crystal, system, theory, remark, result
the reaction MoOF2* → MoOF* + F* on Mo(111), -, RPBE//rev-vdW-DF2, this method puts whole depositions too far uphill, "surface reaction energy ΔE, each adsorbate in its own cell -0.03 eV"
bare Ru(0001), "reaction RuO4 → RuO3* + O* at a full inhibitor layer of butanal (bound by butanal → C4H7O* + ½ H2; 3.8 per nm²), less one molecule per cell,, 1.57 nm² cell", r2SCAN+rVV10, "not checked against measurements; the inhibitors move aside, over an unknown barrier", energy of the adsorbed products relative to the separated reactants -4.50 eV